r2SCAN+rVV10 gives a T-phase (P42/nmc) HfO₂ (101) film with 5 layers of metal ions and vacuum on both sides (indices for (a, b, c) = (3.6, 3.6, 5.2) Å, 3 HCl(ads) per 45 Å² on each side) (remark: not checked against measurements; it may have no barrier to the lower form; some molecules are loosely bound and turn easily; sensitive to the arrangement of H; only metastable) a vacuum-level difference ΔE_vac between the two sides (absolute value) of 0.00 eV and an ionisation energy change ΔIE from the bare film (bulk band-edge reference, two-face average) of 0.84 eV.